DFT results

crystal	symmetry	functional	result
NbMoO4	Cmmm	r²SCAN+U	mh* (∥ b) 1.1 m_0; mh* along a 3.3 m_0; mh* (∥ c) 3.4 m_0
NaMn2Se3	P-3m1	HSE06	calculated E_gap 0.00 eV
ZrPTe	Immm	r2SCAN	reflectance at 450 nm 41 %; reflectance at 550 nm 39 %; reflectance at 633 nm 42 %; reflectance at 650 nm 42 %
CaCo4O8	C2/m	HSE06	size of the largest magnetic moment inside any cobalt atomic sphere 0.41 Bohr magnetons; size of the largest magnetic moment inside any oxygen atomic sphere 0.38 Bohr magnetons
ordered Mg0.5Zn2.5Ga	Immm	r2SCAN	density of electronic states at εF 0.26 per eV per atom
Tl2AgVBr6	P-1	HSE06	calculated E_gap 2.27 eV
VCrPt2	Cmmm	r2SCAN	density of electronic states at εF 0.89 per eV per atom
CsK2Mg3H9	R-3m	r²SCAN + spin-orbit coupling	Eg (r2SCAN+SOC) 3.27 eV